HSE predicts that SrCa3Ag2Pd2 [P-4m2] (remark: doubtful: it includes the strain energy of another functional's geometry) has a formation enthalpy of -0.5 eV per atom.